Al5Sb3Te3 (Pmm2) by PET-MAD-S 1.6 (machine-learned potential) => lowest ω_opt(Γ) (< 0 if imaginary) 38.04 1/cm
Cu₂CdSnSeTe₃ (Cm, monoclinic), uniaxial strain ∥ [010]: +1.5% by GGA-PBEsol => lowest ω_opt(Γ) (< 0 if imaginary) 42.10 1/cm